First-principles data

Within GGA-PBEsol, Ti2ZrHfN4 [P4mm, #99] is found to have an electronic DOS in a window of about ±0.2 eV centered on the Fermi energy of 0.386 states/eV per atom, a polycrystalline shear modulus in the Voigt-Reuss-Hill approximation of 170.6 GPa, a Young's modulus E in the Hill approximation of 423.8 GPa, an elastic modulus C11 of 500.4 GPa, an elastic modulus C12 of 215.0 GPa and an elastic modulus C13 of 117.2 GPa.

Pt5Li [P6/mmm, #191] was studied in WC+SOC, where its electronic DOS in a window of about ±0.2 eV centered on the Fermi energy equals 0.728 states/eV per atom.